First-principles data

When Mg$_{5}$S$_{4}$Se [R3m] is calculated with PET-OMat-S (machine-learned potential), the lowest optical phonon frequency at Γ (imaginary shown as negative) is 42.33 cm⁻¹.
We ran optB86b-vdW on HfNiSi [F-43m] and found that its lowest optical phonon frequency at Γ (imaginary shown as negative) is 240.9 cm⁻¹.